| Crystal | Symmetry | Case | Functional | Remark | Result |
|---|---|---|---|---|---|
| Si | P63/mmc | hexagonal-diamond structure, in shear on (10-10) along [-12-10], other stresses relaxed | HSE06 on r2SCAN geometries | on a coarse k-mesh that may miss the band edges | band gap at the r2SCAN maximum stress 0.00 eV |
| inward transport of atomic chlorine at the silicon-terminated (111) facet of TiSi$_2$ in the C54 structure | - | axes a < b < c, 1.5 Cl atoms/nm², from its most stable site on the surface to that 2.15 to 4.3 Å deep | BEEF-vdW on rescaled rev-vdW-DF2 geometries | not checked against measurements; the clean surface is partly reconstructed; the saddle leads to a state with a displaced host atom | overall energy barrier without zero-point correction 5.29 eV |
| a-InGaZnO (In:Ga:Zn = 1:3:6) | - | Zn atom (bonded to 4 O; 2.20 Å from the defect) at interstitial H (charge -1; as a hydroxyl; nearest metals Zn at 2.2 Å, Zn at 2.4 Å, Ga at 2.4 Å, Zn at 2.7 Å and Zn at 2.8 Å) | HSE06 on r2SCAN geometries | such values missed their lab check; a learned potential made the glass; metals trap two of the electrons, and in HSE06 such forms are almost never as stable as charge +1; includes a lasting rearrangement of the glass; the sign means little, as η is near 1 | zinc-67 quadrupolar coupling C_Q -18.4 MHz |
| hydroxylated monoclinic HfO$_2$($\bar{1}$11) surface (2.3 terminal OH/nm², 2.3 bridging OH/nm²) | - | Cl atom (in Cl2P; bonded to P, and to Hf of the surface) of reacted PCl3 (split into Cl2P (on Hf and O) and Cl (on Hf)), θ = 0.76 nm⁻² | r2SCAN ΔSCF on r2SCAN+rVV10 geometries | its lab check passed, but had no case like this; other products may be lower | E$_B$(Cl 2p3/2) (adsorbate-free surface E$_{vac}$ = 0, calibrated to one experimental line) 204.27 eV |
| one Hf atom replacing one Al atom 2.9 Å under the Al-terminated (100) face of NiAl | - | - | BEEF-vdW on rescaled rev-vdW-DF2 geometries | the same calculation in rev-vdW-DF2 missed its lab check on pure metals; the clean slab may be magnetic | Hf_Al defect formation energy with chemical potentials from solid Hf and solid Al 0.68 eV |
| anatase cell of 16 TiO$_2$ units with 1 Bi and 1 Ta occupying Ti positions | - | lowest-energy configuration found, zero stress, space group P1, axes of the ideal anatase cell with a ≤ b | DFT (LDA) | the same calculation in PBEsol on the r2SCAN+rVV10 structure missed its lab check | electronic contribution to the permittivity along a 6.68; clamped-ion permittivity along the b axis 6.82; high-frequency dielectric constant along c 6.13 |
| bare Al(111) | - | Cl atom (bonded to Si; one of 4 alike) of intact adsorbed Si2Cl6, coverage 0.91 per nm² | RPBE ΔSCF on r2SCAN+rVV10 geometries | its lab check passed, but had no case like this; partly dissociated, with a bond stretched by over 18%; at best metastable, as a reacted form is lower; a charge-transfer final state, so the main line may lie higher | E$_B$(Cl 2p3/2) (E$_F$ = 0, calibrated to one experimental line) 199.90 eV |
| cubic diamond (carbon) | - | point defect S$_{\mathrm{C}}$, charge +1, spin 1/2, about C3v symmetry, nucleus: C with 4 C at 1.54 to 1.56 Å, 2.94 Å from the atom with the most spin, mean of 3 alike | PBEsol on HSE06 geometries | - | ¹³C Fermi contact term a 33.8 MHz; axial component b of the carbon-13 hyperfine tensor (A∥ = a + 2b) 0.90 MHz; Voronoi spin population of the atom 0.009 electrons |
| amorphous In-Zn mixed oxide with a molar In-to-Zn ratio of 5:1 | - | O atom (bonded to 3 In; 3.68 Å from the defect) at interstitial H (charge -1; as H on metal; nearest metals In at 1.9 Å, In at 1.9 Å, In at 2.3 Å, In at 3.0 Å and Zn at 3.6 Å) | LAK on r2SCAN geometries | such values missed their lab check; a learned potential made the glass; usually not the lowest form at this charge | ¹⁷O quadrupole coupling C_Q (eQV_zz/h) 5.62 MHz |
| β-Si$_3$N$_4$(0001) with surface densities of 6.0 nm⁻² for NH$_2$ and 6.0 nm⁻² for NH | - | band of the Si-N stretch of NH2 bonded to Si (3 modes per cell) at the reacting site before the step N-H* + Ru(EtCp)(dmpd) → N-Ru(EtCp)* + Hdmpd (dmpd = 2,4-dimethylpentadienyl), simulation cell of 1.5 nm² | DFT-PBEsol | - | average length of the bonds undergoing the stretching vibration 1.732 angstrom |
| SiO$_2$/strained-Si$_{0.75}$Ge$_{0.25}$(110) (in-plane lattice constant of Si) | - | O atom (bonded to 2 Si at 1.61 to 1.65 Å with an angle of 138°; 3.3 Å from the defect's centre; 0.4 Å into the amorphous SiO2 from the interface) at a Si dangling bond (backed by three Si, a centre of the Pb family) (charge 0; spin moment 1 μB; 1.0 Å into the Si0.75Ge0.25 from the interface) in a stack | HSE06 ΔSCF | atoms' shifts narrowly missed their lab check; one small model of the interface; the mean of any spin-split line | O 1s BE shift (reference: mean peak position inside the amorphous SiO$_2$, defect absent) -0.99 eV |
| amorphous In$_2$O$_3$ | - | O atom (neighbours In at 2.07 Å (which has 5 O), In at 2.12 Å (6 O), In at 2.15 Å (6 O); 2.21 Å from the defect) at an O vacancy (charge +2; the missing O was bonded to 3 In; nearest metals In at 2.0 Å, In at 2.1 Å, In at 2.2 Å, In at 3.4 Å and In at 3.6 Å) | HSE06 ΔSCF on r2SCAN geometries | not checked against measurements; a learned potential made the glass; without the cell's charged background, about 0.2 eV higher per unit of positive charge | O 1s binding energy relative to the average for oxygen in the defect-free film 0.33 eV |
| alpha-alumina | R$\bar{3}$c | Zr$_{\mathrm{Al}}$–Y$_{\mathrm{Al}}$ complex, most stable configuration of each charge state | DD-r2SCAN | the supercell may bias an open shell's anisotropy; not checked against measurements | biaxial strain coefficient of the formation energy, (001) plane, tensile strain positive, charge state q = 0 -872 meV/%; slope of defect formation energy vs. axial tensile strain, uniaxial stress in the [100] direction, q = 0 -308 meV/% |
| the aqueous cleavage of the Ti-N bond of Ti(OH)3-NHTi(OH)3 (a cluster model of the oxidised surface of a nitride of Ti) by water (helped by NH3) | - | 3 further explicit waters, etchant at 1 mol/L, hydrolysis | PBE0-D3(BJ)/SMD//B3LYP-D4 | this method missed its lab check; includes the metal's uptake of water; the metal may hold too few waters; forms with a further bridge, which can be much lower, were left out | relative Gibbs free energy of the Ti–N cleavage TS at 25 °C (separated reactants = 0) -19.9 kJ mol⁻¹ |
| gaseous IrCp(NCMe)⁻ | - | doublet, anion of: (acetonitrile)(cyclopentadienyl)iridium | ωB97X-D3(BJ) | - | Hirshfeld atomic charge of Ir -0.02 e; net Hirshfeld charge on the C₅H₅ ligand -0.48 e; Hirshfeld spin density on Ir 0.70; integrated spin density on the cyclopentadienyl moiety (Hirshfeld partitioning) 0.18; Hirshfeld spin population of the NCMe ligand 0.12 |
| B-niobium pentoxide | - | point defect Au$_{\mathrm{Nb}}$ | DD-RSH-CAM | spin-orbit coupling matters here, and is left out; less sure for a partly filled d or f shell; a charge may not be stable | (4+/3+) charge transition level above the VBM 1.43 eV; (4+/3+) charge transition level below the CBM 3.39 eV; (3+/2+) charge transition level above the VBM 1.52 eV; (3+/2+) charge transition level below the CBM 3.30 eV |
| rutile SnO2 | P42/mnm | Re on Sn's site, charge +2, spin 1/2, about D2h symmetry, nucleus: O with 3 Sn at 2.06 to 2.07 Å, 3.61 Å from the atom with the most spin, mean of 4 alike | DFT-HSE06 | - | ¹⁷O A$_{iso}$ -0.98 MHz; A$_{dip}$(¹⁷O) (A∥ = A$_{iso}$ + 2A_dip) -0.30 MHz; quadrupolar coupling constant χ of oxygen-17 6.72 MHz; nuclear quadrupole coupling asymmetry η 0.07; Voronoi spin population of the atom 0.001 electrons |
| nitrogen on the oxygen site near the interface of a-SiO$_2$ on a-InGaZnO$_4$ | - | z = 3.0 Å into a-InGaZnO$_4$ (z = 0 at interface 1), bonding neighbors: 1 Ga, 1 In, 2 Zn | DFT-HSE06 | one site in one model; this method missed its lab check | Fermi contact coupling of 14N at the atom carrying the most spin, charge state +2 36.7 MHz |
| HfSiO4 | I41/amd | Nb on Si's site, with the pure elements as reservoirs | r2SCAN with HSE06 band edges | not converged with the cell's size; not checked against measurements | defect formation energy at mid-gap 2.52 eV; stable charge state q at midgap E$_F$ 1 e |
| amorphous InGaZnO4 with 6.9 OH per nm² | - | C atom (in C6H17HfN2O; bonded to 3 H and N; C-N 1.47 Å) of the adsorbed product of the step O-Hf(NEtMe)3* + H2O → O-Hf(NEtMe)2(OH)* + HNEtMe (earlier: Hf(NEtMe)4 binds at O-H and loses NEtMe as HNEtMe), coverage 0.86 per nm² | PBEsol ΔSCF on r2SCAN+rVV10 geometries | its lab check passed, but had no case like this; one small patch, and a learned potential made the glass; the surface is metastable, as it has a lower form; the product may have lower forms | E$_B$(C 1s) (adsorbate-free surface E$_{vac}$ = 0, calibrated to one experimental line) 289.95 eV |
| SiO2 | P41212 | α-cristobalite structure, in shear on (010) along [100], other stresses relaxed | RPBE | past the peak, where the crystal may have given way; past the first instability in r2SCAN | Cauchy shear stress τ under 57.8% shear deformation 12.2 GPa |
| wet-etch intermediate for aqueous cleavage of the Ga-P bond in Ga(OH)$_2$(H$_2$O)-PH$_2$, a cluster model of GaP, by water | - | 6 further explicit waters, in pure water, hydrolysis; at this point: with the bond whole and no new group other than water on the metal | ωB97M-V/SMD//B3LYP-D4 | - | Wiberg bond order between the central Ga and the leaving P 0.40; IAO charge on the leaving P 0.21 e |
| pristine MgO (100) facet | - | Zr atom (bonded to 4 N, and to O of the surface) of intact adsorbed Zr(NMe2)4, θ = 0.71 nm⁻² | HSE06 ΔSCF on r2SCAN+rVV10 geometries | its lab check passed, but had no case like this; its calibration, in a metal, may not carry over; less sure for a transition metal in a compound | E$_B$(Zr 3d5/2) (adsorbate-free surface E$_{vac}$ = 0, calibrated to one experimental line) 185.09 eV |
| fluorinated bixbyite Y$_2$O$_3$(111) surface (3.1 bridging F/nm²) | - | C atom (in C5HF6O2; bonded to O and 2 C; one of 2 alike) of reacted hexafluoroacetylacetone (enol) (split into C5HF6O2 (on Y) and H (on O)), θ = 0.52 nm⁻² | r2SCAN ΔSCF on r2SCAN+rVV10 geometries | not checked against measurements; other products may be lower; less sure, as electrons probably drifted into a level that the hole pulls down | core-level C 1s binding-energy shift (relative to C bonded to O and 2 C in gaseous Hhfac, a mean over 2 such atoms) -1.90 eV; final-state (screening) part of the C 1s shift (relative to C bonded to O and 2 C in gaseous Hhfac, a mean over 2 such atoms) -1.42 eV |